Calculated properties

Within r²SCAN+rVV10, C7H8ClN3O4 (space group Cc) is found to have a mean Bader charge (C) of 0.55 e, a mean Bader charge (H) of 0.29 e, a mean Bader charge (O) of -0.88 e, a mean Bader charge (N) of -0.79 e and a mean Bader charge (Cl) of -0.28 e.